DFT results

[r2SCAN (Freysoldt)] three-coordinate oxygen vacancy neighboring tin and yttrium in a 5 nm HfO2 film with a 2.6 nm SiO2 underlayer: binding energy = 1.29 eV, memory window = 2.25 V, log10 of the retention time in s = 7.46, log10 of the erase time in s = -0.986